Q: What does HSE06 give for Li2Cu2SeTe [P-6m2, no. 187]?
A: The calculated band gap is 0.89 eV.

Task: estimate the PBEsol result for ZrVNb2 [Imm2].
Answer: calculated band gap 0.00 eV

Task: estimate the r2SCAN0 result for Li2TlGaTe4 [I-4] (+2% uniaxial strain along [001]).
Answer: calculated band gap 2.40 eV

Task: estimate the HSE06 result for TaAu5 [P-62m].
Answer: calculated band gap 0.00 eV

Q: What does PBEsol give for ZrPtGe [P21/m, no. 11]?
A: The calculated band gap is 0.00 eV.

Task: estimate the r2SCAN result for RbPbTlBr6 [P312, no. 149] (-0.75% biaxial strain in the (11-20) plane).
Answer: calculated band gap 1.64 eV

Task: estimate the HSE06 result for B3As2Sb [I-4m2, no. 119] (+1% biaxial strain in the (001) plane).
Answer: calculated band gap 1.42 eV

Task: estimate the r2SCAN result for AlBN2 [Pmn21, no. 31].
Answer: calculated band gap 4.90 eV

Task: estimate the HSE06 result for Sb6O8S [R-3, no. 148].
Answer: calculated band gap 2.70 eV

Q: What does MGGAC give for InGa2SbN4 [R3m]?
A: The calculated band gap is 0.00 eV.

Q: What does PBEsol+DMFT give for TaNbCo4Al6 [I4/mmm, no. 139]?
A: The calculated band gap is 0.00 eV.

Q: What does LDA give for LiCdSeI [R3m, no. 160] (on the lattice of LiHgSeI)?
A: The calculated band gap is 1.14 eV.